Simulation summary

- monoclinic ZrO2 (P21/c), Ga on Zr's site next to a vacancy of O, charge -2, spin 1/2, on the O site with 3 Zr at a mean 2.09 Å, about C1 symmetry, nucleus: Zr with 7 O at 2.05 to 2.28 Å, 3.38 Å from the atom with the most spin: DD-PBE0 on HSE06 geometries (remark: hardly checked against measurements for such a metal; the orbital term is left out, and may be large; the isotropic part lacks core polarization) b(⁹¹Zr) (axial hf coupling, A∥ = a + 2b) -1.53 MHz